Relaxed structures from a DFT study of V on Ta's site at the ⟨100⟩ edge dislocation in Ta (Im-3m)

They can include metastable forms and reference structures, such as a clean host or a free molecule. Learned potentials proposed many of the starting structures, and made any amorphous part.

The defect in the dipole's cell (Ta407V), relaxed in PBEsol with the first 198 atoms held:
408
Lattice="28.0768 0 0 0.112 27.8346 2.3206 0 0 9.2825" pbc="T T T"
Ta 1.74 1.215 2.318
Ta 12.309 1.242 2.318
Ta 5.327 1.472 2.318
Ta 8.729 1.502 2.318
Ta 17.715 3.101 2.318
Ta 21.093 3.052 2.319
Ta 24.468 3.122 2.318
Ta 14.313 3.249 2.318
Ta 27.883 3.274 2.318
Ta 3.347 3.497 2.319
Ta 10.697 3.538 2.317
Ta 7.019 3.828 2.317
Ta 16.106 5.436 2.319
Ta 19.435 5.353 2.319
Ta 22.764 5.365 2.319
Ta 26.097 5.458 2.318
Ta 1.37 5.593 2.318
Ta 12.763 5.572 2.317
Ta 4.778 5.749 2.321
Ta 9.258 5.774 2.313
Ta 17.836 7.697 2.318
Ta 21.106 7.659 2.319
Ta 24.381 7.711 2.319
Ta 14.589 7.81 2.318
Ta 27.636 7.831 2.318
Ta 2.739 8.019 2.319
Ta 11.427 8.005 2.315
Ta 5.71 8.284 2.317
Ta 8.484 8.375 2.315
Ta 0.963 10.323 2.319
Ta 13.211 10.316 2.317
Ta 4.005 10.595 2.318
Ta 10.188 10.617 2.316
Ta 7.082 10.804 2.316
Ta 5.515 13.109 2.318
Ta 8.672 13.114 2.316
Ta 3.933 15.4 2.317
Ta 10.266 15.406 2.318
Ta 7.101 15.495 2.317
Ta 5.497 17.825 2.317
Ta 8.721 17.83 2.318
Ta 7.118 20.176 2.318
Ta 5.461 22.47 2.318
Ta 8.789 22.482 2.318
Ta 3.756 24.713 2.319
Ta 10.51 24.734 2.319
Ta 7.131 24.783 2.318
Ta 1.984 26.882 2.318
Ta 12.273 26.921 2.318
Ta 5.442 27.041 2.318
Ta 8.841 27.06 2.318
Ta 14.161 1.058 4.639
Ta 28.016 1.079 4.639
Ta 3.553 1.359 4.638
Ta 10.469 1.425 4.638
Ta 7.043 1.525 4.638
Ta 19.401 3.06 4.639
Ta 22.783 3.075 4.639
Ta 16.023 3.164 4.639
Ta 26.164 3.188 4.639
Ta 1.551 3.376 4.639
Ta 12.562 3.352 4.638
Ta 5.207 3.688 4.639
Ta 8.789 3.801 4.638
Ta 21.1 5.344 4.639
Ta 17.769 5.387 4.64
Ta 24.431 5.407 4.639
Ta 14.436 5.5 4.639
Ta 27.765 5.52 4.638
Ta 11.097 5.629 4.637
Ta 3.053 5.663 4.64
Ta 6.778 5.936 4.645
Ta 16.206 7.748 4.639
Ta 19.47 7.666 4.639
Ta 22.744 7.674 4.64
Ta 26.014 7.767 4.639
Ta 1.161 7.909 4.639
Ta 12.992 7.902 4.637
Ta 4.266 8.111 4.638
Ta 9.918 8.076 4.635
Ta 7.119 8.6 4.637
Ta 2.487 10.444 4.639
Ta 11.692 10.442 4.636
Ta 5.509 10.768 4.638
Ta 8.679 10.779 4.637
Ta 3.943 13.016 4.638
Ta 10.246 13.026 4.637
Ta 7.096 13.143 4.637
Ta 5.514 15.464 4.637
Ta 8.687 15.472 4.638
Ta 7.109 17.841 4.638
Ta 5.48 20.161 4.638
Ta 8.754 20.169 4.639
Ta 7.124 22.491 4.639
Ta 5.441 24.76 4.639
Ta 8.823 24.775 4.639
Ta 3.726 26.98 4.638
Ta 10.546 27.007 4.639
Ta 7.143 27.07 4.639
Ta 1.74 1.215 6.959
Ta 12.309 1.242 6.959
Ta 5.327 1.472 6.959
Ta 8.729 1.501 6.959
Ta 17.715 3.101 6.96
Ta 21.093 3.052 6.96
Ta 24.468 3.122 6.959
Ta 14.313 3.249 6.96
Ta 27.883 3.274 6.959
Ta 3.347 3.497 6.96
Ta 10.697 3.538 6.958
Ta 7.019 3.828 6.959
Ta 16.106 5.436 6.96
Ta 19.435 5.353 6.96
Ta 22.764 5.365 6.96
Ta 26.097 5.458 6.959
Ta 1.37 5.593 6.959
Ta 12.763 5.572 6.958
Ta 4.778 5.749 6.962
Ta 9.258 5.774 6.954
Ta 17.836 7.697 6.96
Ta 21.106 7.659 6.961
Ta 24.381 7.711 6.96
Ta 14.589 7.81 6.959
Ta 27.636 7.831 6.959
Ta 2.739 8.019 6.96
Ta 11.427 8.005 6.956
Ta 5.71 8.284 6.958
Ta 8.484 8.375 6.956
Ta 0.963 10.323 6.96
Ta 13.211 10.316 6.958
Ta 4.005 10.595 6.959
Ta 10.188 10.617 6.957
Ta 7.082 10.804 6.958
Ta 5.515 13.109 6.959
Ta 8.672 13.114 6.957
Ta 3.933 15.4 6.958
Ta 10.266 15.406 6.959
Ta 7.101 15.495 6.958
Ta 5.497 17.825 6.958
Ta 8.721 17.83 6.959
Ta 7.118 20.176 6.959
Ta 5.461 22.47 6.96
Ta 8.789 22.482 6.959
Ta 3.756 24.713 6.96
Ta 10.51 24.734 6.96
Ta 7.131 24.783 6.959
Ta 1.984 26.882 6.959
Ta 12.273 26.921 6.959
Ta 5.442 27.041 6.959
Ta 8.841 27.06 6.96
Ta 14.162 1.058 9.28
Ta 28.016 1.079 9.28
Ta 3.553 1.359 9.279
Ta 10.469 1.425 9.279
Ta 7.043 1.525 9.279
Ta 19.401 3.06 9.28
Ta 22.783 3.075 9.28
Ta 16.023 3.164 9.28
Ta 26.164 3.188 9.28
Ta 1.551 3.376 9.28
Ta 12.562 3.352 9.279
Ta 5.206 3.688 9.28
Ta 8.789 3.801 9.279
Ta 21.1 5.343 9.28
Ta 17.769 5.387 9.281
Ta 24.431 5.407 9.279
Ta 14.436 5.5 9.28
Ta 27.765 5.52 9.279
Ta 11.097 5.629 9.277
Ta 3.053 5.663 9.281
Ta 6.778 5.936 9.285
Ta 16.206 7.748 9.28
Ta 19.47 7.666 9.28
Ta 22.744 7.674 9.281
Ta 26.014 7.767 9.28
Ta 1.161 7.909 9.28
Ta 12.992 7.902 9.277
Ta 4.266 8.111 9.279
Ta 9.918 8.076 9.276
Ta 7.119 8.6 9.277
Ta 2.487 10.444 9.28
Ta 11.692 10.442 9.277
Ta 5.509 10.768 9.279
Ta 8.679 10.779 9.277
Ta 3.943 13.016 9.279
Ta 10.246 13.026 9.278
Ta 7.096 13.143 9.278
Ta 5.514 15.464 9.278
Ta 8.687 15.472 9.279
Ta 7.109 17.841 9.278
Ta 5.48 20.161 9.279
Ta 8.754 20.169 9.28
Ta 7.125 22.491 9.279
Ta 5.441 24.76 9.28
Ta 8.823 24.775 9.28
Ta 3.726 26.98 9.279
Ta 10.546 27.007 9.279
Ta 7.143 27.07 9.279
Ta 19.789 19.49 2.247
Ta 19.386 0.777 2.318
Ta 22.784 0.792 2.319
Ta 15.949 0.916 2.319
Ta 26.235 0.947 2.319
Ta 19.503 10.008 2.319
Ta 22.727 10.012 2.32
Ta 16.317 10.12 2.317
Ta 25.921 10.129 2.32
Ta 21.123 12.343 2.319
Ta 17.958 12.434 2.318
Ta 24.291 12.439 2.319
Ta 14.854 12.642 2.317
Ta 27.403 12.644 2.318
Ta 2.403 12.883 2.318
Ta 11.788 12.892 2.317
Ta 19.554 14.727 2.319
Ta 22.709 14.729 2.319
Ta 16.447 14.953 2.317
Ta 25.817 14.957 2.317
Ta 0.817 15.197 2.318
Ta 13.379 15.202 2.318
Ta 21.142 17.037 2.318
Ta 18.055 17.233 2.314
Ta 24.214 17.242 2.315
Ta 15.028 17.524 2.319
Ta 27.252 17.518 2.318
Ta 2.299 17.709 2.318
Ta 11.914 17.719 2.32
Ta 22.49 19.537 2.269
Ta 16.823 19.828 2.324
Ta 25.467 19.819 2.32
Ta 0.582 20.006 2.319
Ta 13.646 20.023 2.318
Ta 3.842 20.124 2.318
Ta 10.391 20.137 2.318
Ta 23.405 22.074 2.296
Ta 26.846 22.237 2.321
Ta 15.473 22.255 2.315
Ta 2.124 22.377 2.32
Ta 12.123 22.396 2.318
Ta 21.192 24.003 2.312
Ta 17.526 24.299 2.318
Ta 24.85 24.319 2.31
Ta 0.335 24.56 2.32
Ta 13.918 24.583 2.317
Ta 19.494 26.336 2.318
Ta 22.892 26.352 2.313
Ta 15.914 26.592 2.318
Ta 26.47 26.61 2.316
Ta 18.968 22.061 2.357
Ta 17.677 0.829 4.64
Ta 21.084 0.763 4.642
Ta 24.496 0.852 4.643
Ta 17.902 10.048 4.639
Ta 21.114 9.995 4.641
Ta 24.33 10.057 4.641
Ta 14.751 10.21 4.638
Ta 27.494 10.219 4.64
Ta 19.537 12.367 4.64
Ta 22.71 12.371 4.641
Ta 16.397 12.525 4.639
Ta 25.856 12.53 4.639
Ta 0.865 12.764 4.639
Ta 13.318 12.762 4.638
Ta 21.129 14.698 4.641
Ta 17.983 14.818 4.641
Ta 24.28 14.822 4.639
Ta 14.918 15.083 4.639
Ta 27.353 15.08 4.639
Ta 2.364 15.311 4.638
Ta 11.834 15.318 4.639
Ta 19.552 17.067 4.64
Ta 22.712 17.073 4.639
Ta 16.555 17.405 4.641
Ta 25.723 17.4 4.639
Ta 0.722 17.622 4.639
Ta 13.486 17.631 4.64
Ta 3.892 17.78 4.637
Ta 10.325 17.79 4.639
Ta 21.107 19.25 4.641
Ta 23.921 19.737 4.64
Ta 18.353 19.763 4.642
Ta 15.246 19.934 4.641
Ta 27.048 19.929 4.639
Ta 2.205 20.069 4.639
Ta 12.023 20.085 4.639
Ta 21.394 21.908 4.637
Ta 17.13 22.196 4.641
Ta 25.152 22.169 4.639
Ta 0.45 22.314 4.64
Ta 13.793 22.33 4.639
Ta 3.79 22.427 4.639
Ta 10.458 22.447 4.638
Ta 19.431 24.056 4.64
Ta 23.004 24.132 4.64
Ta 15.664 24.479 4.64
Ta 26.654 24.453 4.639
Ta 2.055 24.646 4.639
Ta 12.204 24.668 4.639
Ta 21.187 26.315 4.64
Ta 17.748 26.417 4.64
Ta 24.66 26.464 4.64
Ta 0.199 26.751 4.639
Ta 14.063 26.773 4.639
Ta 18.968 22.061 6.931
Ta 19.384 0.775 6.96
Ta 22.786 0.788 6.96
Ta 15.948 0.915 6.96
Ta 26.233 0.945 6.96
Ta 19.503 10.008 6.96
Ta 22.727 10.012 6.961
Ta 16.316 10.12 6.959
Ta 25.921 10.129 6.961
Ta 21.123 12.343 6.962
Ta 17.959 12.434 6.961
Ta 24.291 12.438 6.962
Ta 14.854 12.642 6.96
Ta 27.403 12.644 6.96
Ta 2.403 12.883 6.959
Ta 11.788 12.892 6.958
Ta 19.554 14.727 6.963
Ta 22.709 14.729 6.96
Ta 16.447 14.953 6.963
Ta 25.817 14.957 6.962
Ta 0.817 15.197 6.96
Ta 13.379 15.202 6.96
Ta 21.142 17.037 6.963
Ta 18.054 17.233 6.967
Ta 24.214 17.242 6.963
Ta 15.028 17.524 6.961
Ta 27.252 17.518 6.96
Ta 2.299 17.709 6.957
Ta 11.914 17.719 6.96
Ta 19.788 19.49 7.037
Ta 22.489 19.537 7.01
Ta 16.824 19.828 6.961
Ta 25.468 19.819 6.957
Ta 0.582 20.006 6.96
Ta 13.646 20.023 6.961
Ta 3.842 20.124 6.959
Ta 10.391 20.137 6.96
Ta 23.405 22.074 6.979
Ta 26.846 22.237 6.959
Ta 15.473 22.255 6.966
Ta 2.124 22.377 6.96
Ta 12.123 22.396 6.959
Ta 21.192 24.004 6.968
Ta 17.526 24.299 6.962
Ta 24.85 24.318 6.968
Ta 0.335 24.56 6.959
Ta 13.918 24.583 6.961
Ta 19.494 26.336 6.961
Ta 22.892 26.352 6.966
Ta 15.913 26.592 6.961
Ta 26.47 26.61 6.963
Ta 17.677 0.83 9.28
Ta 21.084 0.763 9.278
Ta 24.496 0.852 9.279
Ta 17.902 10.049 9.28
Ta 21.114 9.995 9.282
Ta 24.33 10.058 9.282
Ta 14.75 10.21 9.28
Ta 27.494 10.219 9.281
Ta 19.537 12.369 9.281
Ta 22.711 12.374 9.282
Ta 16.398 12.527 9.28
Ta 25.856 12.531 9.281
Ta 0.866 12.763 9.28
Ta 13.316 12.761 9.279
Ta 21.131 14.699 9.282
Ta 17.992 14.829 9.282
Ta 24.271 14.833 9.281
Ta 14.915 15.078 9.28
Ta 27.354 15.078 9.281
Ta 2.366 15.31 9.279
Ta 11.832 15.317 9.28
Ta 19.58 17.101 9.282
Ta 22.695 17.106 9.281
Ta 16.545 17.394 9.283
Ta 25.729 17.395 9.28
Ta 0.726 17.621 9.28
Ta 13.482 17.629 9.281
Ta 3.892 17.78 9.278
Ta 10.325 17.79 9.28
V 21.15 19.147 9.282
Ta 18.351 19.745 9.283
Ta 23.933 19.739 9.28
Ta 15.251 19.935 9.282
Ta 27.054 19.923 9.28
Ta 2.208 20.069 9.28
Ta 12.024 20.086 9.28
Ta 21.172 21.733 9.28
Ta 17.165 22.189 9.283
Ta 25.182 22.171 9.28
Ta 0.456 22.312 9.281
Ta 13.797 22.331 9.28
Ta 3.791 22.427 9.281
Ta 10.458 22.447 9.279
Ta 19.425 24.033 9.281
Ta 22.942 24.059 9.281
Ta 15.68 24.469 9.281
Ta 26.674 24.457 9.28
Ta 2.058 24.646 9.281
Ta 12.205 24.668 9.28
Ta 21.187 26.291 9.281
Ta 17.749 26.417 9.281
Ta 24.647 26.443 9.281
Ta 0.206 26.754 9.28
Ta 14.065 26.772 9.28

The defect in the dipole's cell (Ta407V), relaxed in PBEsol with the first 200 atoms held:
408
Lattice="28.0768 0 0 0.112 27.8346 2.3206 0 0 9.2825" pbc="T T T"
Ta 26.24 0.953 2.319
Ta 1.74 1.215 2.318
Ta 12.309 1.242 2.318
Ta 5.327 1.472 2.318
Ta 8.729 1.502 2.318
Ta 17.715 3.101 2.318
Ta 21.093 3.052 2.319
Ta 24.468 3.122 2.318
Ta 14.313 3.249 2.318
Ta 27.883 3.274 2.318
Ta 3.347 3.497 2.319
Ta 10.697 3.538 2.317
Ta 7.019 3.828 2.317
Ta 16.106 5.436 2.319
Ta 19.435 5.353 2.319
Ta 22.764 5.365 2.319
Ta 26.097 5.458 2.318
Ta 1.37 5.593 2.318
Ta 12.763 5.572 2.317
Ta 4.778 5.749 2.321
Ta 9.258 5.774 2.313
Ta 17.836 7.697 2.318
Ta 21.106 7.659 2.319
Ta 24.381 7.711 2.319
Ta 14.589 7.81 2.318
Ta 27.636 7.831 2.318
Ta 2.739 8.019 2.319
Ta 11.427 8.005 2.315
Ta 5.71 8.284 2.317
Ta 8.484 8.375 2.315
Ta 0.963 10.323 2.319
Ta 4.005 10.595 2.318
Ta 10.188 10.617 2.316
Ta 7.082 10.804 2.316
Ta 2.404 12.882 2.318
Ta 5.515 13.109 2.318
Ta 8.672 13.114 2.316
Ta 3.933 15.4 2.317
Ta 7.101 15.495 2.317
Ta 5.497 17.825 2.317
Ta 3.844 20.124 2.318
Ta 7.118 20.176 2.318
Ta 5.461 22.47 2.318
Ta 3.756 24.713 2.319
Ta 7.131 24.783 2.318
Ta 1.984 26.882 2.318
Ta 5.442 27.041 2.318
Ta 8.841 27.06 2.318
Ta 28.016 1.079 4.639
Ta 3.553 1.359 4.638
Ta 10.469 1.425 4.638
Ta 7.043 1.525 4.638
Ta 19.401 3.06 4.639
Ta 22.783 3.075 4.639
Ta 16.023 3.164 4.639
Ta 26.164 3.188 4.639
Ta 1.551 3.376 4.639
Ta 12.562 3.352 4.638
Ta 5.207 3.688 4.639
Ta 8.789 3.801 4.638
Ta 21.1 5.344 4.639
Ta 17.769 5.387 4.64
Ta 24.431 5.407 4.639
Ta 14.436 5.5 4.639
Ta 27.765 5.52 4.638
Ta 11.097 5.629 4.637
Ta 3.053 5.663 4.64
Ta 6.778 5.936 4.645
Ta 16.206 7.748 4.639
Ta 19.47 7.666 4.639
Ta 22.744 7.674 4.64
Ta 26.014 7.767 4.639
Ta 1.161 7.909 4.639
Ta 12.992 7.902 4.637
Ta 4.266 8.111 4.638
Ta 9.918 8.076 4.635
Ta 7.119 8.6 4.637
Ta 27.495 10.216 4.64
Ta 2.487 10.444 4.639
Ta 11.692 10.442 4.636
Ta 5.509 10.768 4.638
Ta 8.679 10.779 4.637
Ta 0.867 12.76 4.639
Ta 3.943 13.016 4.638
Ta 7.096 13.143 4.637
Ta 2.367 15.309 4.639
Ta 5.514 15.464 4.637
Ta 8.687 15.472 4.638
Ta 3.894 17.779 4.637
Ta 7.109 17.841 4.638
Ta 5.48 20.161 4.638
Ta 3.793 22.427 4.64
Ta 7.124 22.491 4.639
Ta 2.06 24.647 4.64
Ta 5.441 24.76 4.639
Ta 8.823 24.775 4.639
Ta 0.208 26.756 4.639
Ta 3.726 26.98 4.638
Ta 10.546 27.007 4.639
Ta 7.143 27.07 4.639
Ta 26.24 0.953 6.96
Ta 1.74 1.215 6.959
Ta 12.309 1.242 6.959
Ta 5.327 1.472 6.959
Ta 8.729 1.501 6.959
Ta 17.715 3.101 6.96
Ta 21.093 3.052 6.96
Ta 24.468 3.122 6.959
Ta 14.313 3.249 6.96
Ta 27.883 3.274 6.959
Ta 3.347 3.497 6.96
Ta 10.697 3.538 6.958
Ta 7.019 3.828 6.959
Ta 16.106 5.436 6.96
Ta 19.435 5.353 6.96
Ta 22.764 5.365 6.96
Ta 26.097 5.458 6.959
Ta 1.37 5.593 6.959
Ta 12.763 5.572 6.958
Ta 4.778 5.749 6.962
Ta 9.258 5.774 6.954
Ta 17.836 7.697 6.96
Ta 21.106 7.659 6.961
Ta 24.381 7.711 6.96
Ta 14.589 7.81 6.959
Ta 27.636 7.831 6.959
Ta 2.739 8.019 6.96
Ta 11.427 8.005 6.956
Ta 5.71 8.284 6.958
Ta 8.484 8.375 6.956
Ta 0.963 10.323 6.96
Ta 4.005 10.595 6.959
Ta 10.188 10.617 6.957
Ta 7.082 10.804 6.958
Ta 2.404 12.882 6.959
Ta 5.515 13.109 6.959
Ta 8.672 13.114 6.957
Ta 3.933 15.4 6.958
Ta 7.101 15.495 6.958
Ta 5.497 17.825 6.958
Ta 3.844 20.124 6.959
Ta 7.118 20.176 6.959
Ta 5.461 22.47 6.96
Ta 3.756 24.713 6.96
Ta 7.131 24.783 6.959
Ta 1.984 26.882 6.959
Ta 5.442 27.041 6.959
Ta 8.841 27.06 6.96
Ta 28.016 1.079 9.28
Ta 3.553 1.359 9.279
Ta 10.469 1.425 9.279
Ta 7.043 1.525 9.279
Ta 19.401 3.06 9.28
Ta 22.783 3.075 9.28
Ta 16.023 3.164 9.28
Ta 26.164 3.188 9.28
Ta 1.551 3.376 9.28
Ta 12.562 3.352 9.279
Ta 5.206 3.688 9.28
Ta 8.789 3.801 9.279
Ta 21.1 5.343 9.28
Ta 17.769 5.387 9.281
Ta 24.431 5.407 9.279
Ta 14.436 5.5 9.28
Ta 27.765 5.52 9.279
Ta 11.097 5.629 9.277
Ta 3.053 5.663 9.281
Ta 6.778 5.936 9.285
Ta 16.206 7.748 9.28
Ta 19.47 7.666 9.28
Ta 22.744 7.674 9.281
Ta 26.014 7.767 9.28
Ta 1.161 7.909 9.28
Ta 12.992 7.902 9.277
Ta 4.266 8.111 9.279
Ta 9.918 8.076 9.276
Ta 7.119 8.6 9.277
Ta 27.495 10.216 9.28
Ta 2.487 10.444 9.28
Ta 11.692 10.442 9.277
Ta 5.509 10.768 9.279
Ta 8.679 10.779 9.277
Ta 0.867 12.76 9.28
Ta 3.943 13.016 9.279
Ta 7.096 13.143 9.278
Ta 2.367 15.309 9.279
Ta 5.514 15.464 9.278
Ta 8.687 15.472 9.279
Ta 3.894 17.779 9.278
Ta 7.109 17.841 9.278
Ta 5.48 20.161 9.279
Ta 3.793 22.427 9.28
Ta 7.125 22.491 9.279
Ta 2.06 24.647 9.28
Ta 5.441 24.76 9.28
Ta 8.823 24.775 9.28
Ta 0.208 26.756 9.28
Ta 3.726 26.98 9.279
Ta 10.546 27.007 9.279
Ta 7.143 27.07 9.279
Ta 19.378 0.772 2.315
Ta 22.782 0.798 2.318
Ta 15.954 0.906 2.313
Ta 19.507 10.004 2.319
Ta 22.73 10.015 2.32
Ta 16.318 10.113 2.318
Ta 25.922 10.132 2.32
Ta 13.21 10.314 2.317
Ta 21.128 12.345 2.32
Ta 17.96 12.418 2.319
Ta 24.29 12.451 2.32
Ta 14.847 12.629 2.317
Ta 27.401 12.65 2.319
Ta 11.784 12.892 2.317
Ta 19.55 14.708 2.32
Ta 22.699 14.757 2.319
Ta 16.431 14.928 2.32
Ta 25.805 14.97 2.319
Ta 0.814 15.198 2.318
Ta 13.369 15.199 2.318
Ta 10.262 15.408 2.318
Ta 21.113 17.044 2.32
Ta 18.002 17.179 2.32
Ta 24.181 17.28 2.318
Ta 15 17.518 2.32
Ta 27.239 17.516 2.318
Ta 2.297 17.707 2.317
Ta 11.902 17.722 2.319
Ta 8.721 17.832 2.318
V 19.545 19.161 2.321
Ta 22.38 19.613 2.319
Ta 25.446 19.828 2.319
Ta 16.802 19.861 2.321
Ta 0.58 19.997 2.319
Ta 13.633 20.02 2.319
Ta 10.388 20.143 2.318
Ta 19.648 21.72 2.324
Ta 23.4 22.09 2.318
Ta 26.848 22.234 2.319
Ta 15.427 22.274 2.32
Ta 2.126 22.372 2.319
Ta 12.12 22.399 2.318
Ta 8.792 22.485 2.317
Ta 21.251 24.015 2.319
Ta 17.725 24.094 2.319
Ta 24.876 24.331 2.318
Ta 0.344 24.557 2.319
Ta 13.904 24.592 2.318
Ta 10.514 24.735 2.318
Ta 19.487 26.301 2.319
Ta 22.905 26.374 2.318
Ta 15.99 26.51 2.319
Ta 26.492 26.623 2.319
Ta 12.275 26.923 2.318
Ta 17.676 0.826 4.639
Ta 21.077 0.768 4.64
Ta 24.497 0.861 4.64
Ta 14.173 1.046 4.639
Ta 17.904 10.043 4.639
Ta 21.119 9.996 4.641
Ta 24.332 10.064 4.641
Ta 14.75 10.206 4.638
Ta 19.541 12.358 4.641
Ta 22.714 12.383 4.641
Ta 16.394 12.512 4.638
Ta 25.854 12.54 4.639
Ta 13.311 12.756 4.638
Ta 10.244 13.026 4.637
Ta 21.128 14.7 4.641
Ta 17.977 14.791 4.645
Ta 24.265 14.848 4.638
Ta 14.9 15.071 4.64
Ta 27.346 15.083 4.638
Ta 11.824 15.316 4.638
Ta 19.537 17.054 4.647
Ta 22.672 17.121 4.636
Ta 16.511 17.37 4.645
Ta 25.703 17.405 4.634
Ta 0.715 17.619 4.637
Ta 13.468 17.633 4.638
Ta 10.321 17.793 4.64
Ta 20.986 19.342 4.551
Ta 18.275 19.695 4.616
Ta 23.903 19.725 4.632
Ta 15.239 19.931 4.639
Ta 27.044 19.923 4.635
Ta 2.208 20.063 4.638
Ta 12.022 20.096 4.639
Ta 8.755 20.172 4.639
Ta 17.2 22.184 4.582
Ta 25.167 22.16 4.632
Ta 0.458 22.306 4.637
Ta 13.801 22.335 4.645
Ta 10.459 22.454 4.64
Ta 19.469 24.014 4.628
Ta 23.066 24.191 4.641
Ta 15.724 24.447 4.622
Ta 26.678 24.456 4.635
Ta 12.214 24.672 4.642
Ta 21.177 26.317 4.645
Ta 17.77 26.388 4.626
Ta 24.692 26.492 4.639
Ta 14.096 26.758 4.632
Ta 21.564 21.942 4.782
Ta 19.378 0.772 6.963
Ta 22.782 0.798 6.961
Ta 15.954 0.906 6.966
Ta 19.508 10.006 6.96
Ta 22.73 10.015 6.962
Ta 16.316 10.113 6.958
Ta 25.921 10.132 6.961
Ta 13.21 10.314 6.958
Ta 21.127 12.35 6.961
Ta 17.96 12.422 6.96
Ta 24.291 12.449 6.961
Ta 14.848 12.631 6.959
Ta 27.4 12.649 6.96
Ta 11.782 12.89 6.958
Ta 19.555 14.725 6.961
Ta 22.708 14.751 6.96
Ta 16.428 14.928 6.96
Ta 25.806 14.969 6.96
Ta 0.81 15.2 6.96
Ta 13.365 15.195 6.959
Ta 10.264 15.409 6.959
Ta 21.139 17.05 6.96
Ta 18.021 17.197 6.961
Ta 24.181 17.274 6.959
Ta 15.001 17.514 6.961
Ta 27.235 17.519 6.96
Ta 2.296 17.707 6.958
Ta 11.906 17.722 6.96
Ta 8.722 17.833 6.959
Ta 19.717 19.424 6.961
Ta 22.446 19.603 6.96
Ta 16.802 19.832 6.963
Ta 25.463 19.822 6.96
Ta 0.581 19.996 6.96
Ta 13.647 20.032 6.961
Ta 10.394 20.144 6.959
Ta 18.996 22.039 6.965
Ta 23.518 22.093 6.96
Ta 26.861 22.233 6.96
Ta 15.494 22.265 6.961
Ta 2.125 22.371 6.96
Ta 12.136 22.403 6.959
Ta 8.793 22.485 6.958
Ta 21.202 24.041 6.961
Ta 17.55 24.265 6.96
Ta 24.926 24.361 6.96
Ta 0.346 24.557 6.96
Ta 13.949 24.579 6.959
Ta 10.521 24.736 6.959
Ta 19.476 26.341 6.959
Ta 22.912 26.374 6.96
Ta 15.946 26.569 6.96
Ta 26.501 26.628 6.96
Ta 12.292 26.916 6.958
Ta 21.564 21.94 9.135
Ta 17.671 0.818 9.281
Ta 21.081 0.764 9.281
Ta 24.499 0.858 9.281
Ta 14.183 1.035 9.281
Ta 17.904 10.043 9.279
Ta 21.119 9.996 9.282
Ta 24.332 10.064 9.282
Ta 14.75 10.206 9.28
Ta 19.541 12.359 9.28
Ta 22.714 12.383 9.282
Ta 16.394 12.512 9.28
Ta 25.854 12.54 9.281
Ta 13.311 12.755 9.279
Ta 10.244 13.026 9.278
Ta 21.128 14.7 9.28
Ta 17.976 14.791 9.277
Ta 24.265 14.848 9.283
Ta 14.901 15.07 9.279
Ta 27.346 15.083 9.281
Ta 11.824 15.316 9.281
Ta 19.537 17.054 9.275
Ta 22.671 17.121 9.283
Ta 16.511 17.371 9.277
Ta 25.703 17.406 9.285
Ta 0.716 17.619 9.28
Ta 13.468 17.632 9.282
Ta 10.321 17.793 9.279
Ta 18.277 19.697 9.309
Ta 23.903 19.725 9.288
Ta 15.239 19.931 9.284
Ta 27.044 19.923 9.285
Ta 2.208 20.064 9.28
Ta 12.021 20.096 9.28
Ta 8.755 20.172 9.278
Ta 17.198 22.184 9.342
Ta 25.167 22.16 9.288
Ta 0.459 22.307 9.283
Ta 13.801 22.335 9.274
Ta 10.458 22.454 9.277
Ta 19.468 24.015 9.291
Ta 23.065 24.191 9.279
Ta 15.723 24.448 9.297
Ta 26.679 24.455 9.284
Ta 12.213 24.672 9.276
Ta 21.177 26.318 9.274
Ta 17.77 26.389 9.294
Ta 24.693 26.493 9.281
Ta 14.096 26.758 9.286
Ta 20.985 19.34 9.37
